First-principles data

[ωB97M-V//r2SCAN+rVV10] WCl5/fluorinated m-HfO2(-111) (18.3 F nm⁻²), coverage 0.76 per nm², intact (remark: not checked against measurements; the surface is metastable, as it has a lower form; a bond of the surface opens): ΔE_ads (negative means binding) = -1.37 eV
[transition-state theory on PBE0-D3(BJ)] gas-phase reaction CdMe2 + NH3 → CdMe(NH2) + CH4 (remark: not checked against measurements; a structure keeps a stray imaginary mode; the barrier from the reactants' complex may be much higher): log10(k_obs/s⁻¹) under pseudo-first-order conditions, 100 Pa co-reactant, 200 °C = -8.7, log10(k_obs/s⁻¹) under pseudo-first-order conditions, 100 Pa co-reactant, 300 °C = -6.5, log10(k_obs/s⁻¹) under pseudo-first-order conditions, 100 Pa co-reactant, 400 °C = -4.9
[ωB97X-D3(BJ)] gaseous GeHF2⁻, singlet, anion of: difluorogermyl radical: ω_1 (harmonic, 6 modes in ascending order) = 224 1/cm, ω_2 (harmonic, 6 modes in ascending order) = 522 1/cm, ω_3 (harmonic, 6 modes in ascending order) = 550 1/cm, ω_4 (harmonic, 6 modes in ascending order) = 695 1/cm, ω_5 (harmonic, 6 modes in ascending order) = 745 1/cm, ω_6 (harmonic, 6 modes in ascending order) = 1696 1/cm
[DD-PBE0] one added water molecule (whole or as two hydroxyls) in amorphous In-Ga-Zn oxide (In:Ga:Zn = 1:1:4), Fermi level at the conduction band minimum, against water vapour (remark: a learned potential made the glass; not checked against measurements, and a related check on crystals missed; without dispersion): standard deviation over sites beside voids of the formation energy (charge 0, as two hydroxyls) = 0.21 eV, standard deviation over sites beside voids of the formation energy (charge 0, as a whole molecule) = 0.62 eV